DFT results

| Compound | Case | Functional | Mean length of its Cu-Cu bonds to the surface (before the kick) [Å] | Mean length of its F-Cu bonds to the surface (before the kick) [Å] | Cu-F bond length within the group (before the kick) [Å] | pre-recoil total Bader charge of the fragment [e] | q_Bader of the kicked Cu (before the kick) [e] | Average QTAIM charge of the Cu atoms directly bonded to it before the impulse [e] |
|---|---|---|---|---|---|---|---|---|
| initially bare Cu(111), then modified (added F: 4.6 per nm²) | recoil ejection of CuF from the surface, kick along the outward normal to the group CuF as a whole with ligands that it shared with its neighbours, which has 9 Cu-Cu and 2 F-Cu bonds to the surface and whose Cu lies 1.45 Å below the highest atom, 0.66 nm² cell at 0 K | r2SCAN meta-GGA | 2.52 | 2.05 | 2.09 | -0.52 | 0.19 | 0.10 |